Computed values

DFT (LDA) run on WGe₂SiO₈ (space group No. 12) finished: energy of formation = -2.2 eV/atom
DFT-PBE run on cubic perovskite CaSnO₃ (space group No. 221) finished: energy of formation = -2.0 eV/atom
DFT-r2SCAN run on TaPtSe₄ (space group No. 10) (remark: doubtful: it includes the strain energy of another functional's geometry) finished: energy of formation = -0.6 eV/atom
DFT-r2SCAN run on TaNbS5 (space group P21/m) finished: energy of formation = -0.9 eV/atom
rSCAN run on B3 MgO finished: energy of formation = -2.9 eV/atom; vs experiment: MgO (periclase): formation enthalpy = -143.81 kcal/mol (single crystal, 298.15 K, macrocrystal)
MS2 run on AgCu2Al (space group Cmmm) (remark: doubtful: it includes the strain energy of another functional's geometry) finished: energy of formation = -0.1 eV/atom
PW91 run on Sr₂ZrSnO₆ (space group No. 123) (remark: doubtful: it includes the strain energy of another functional's geometry) finished: energy of formation = -2.8 eV/atom
PET-OMAD-S+D3(BJ) (machine-learned potential) run on HgZnSe2 (space group P3m1), P3m1 order with 12% unlike pairs finished: energy of formation = -0.3 eV/atom
optB88-vdW run on 24R-SiC (space group R3m) (remark: doubtful: it includes the strain energy of another functional's geometry) finished: energy of formation = -0.3 eV/atom; vs experiment: SiC (phase not stated): formation enthalpy = -65.3 kJ/mol (298 K, marked uncertain)
rVV10 run on SbB3P4 (space group Amm2) finished: energy of formation = 0.6 eV/atom
DFT-PBEsol run on HfW4NbC6 (space group P3m1) finished: energy of formation = -0.2 eV/atom
DFT-PBE run on MnCoPd (space group No. 156) finished: energy of formation = 0.1 eV/atom
DFT-PBE run on ordered Zr₀.₅Ti₀.₅S₂ (space group No. 115) (remark: doubtful: it includes the strain energy of another functional's geometry) finished: energy of formation = -1.2 eV/atom
vdW-DF-cx run on In₂Ga₂As₃Bi (space group No. 156) finished: energy of formation = -0.1 eV/atom
DFT-PBEsol run on YSc₂GaN₄ (space group No. 160) (remark: doubtful: it includes the strain energy of another functional's geometry) finished: energy of formation = -1.5 eV/atom
DFT-PBEsol run on ZrCoH₃ (space group No. 63) finished: energy of formation = -0.5 eV/atom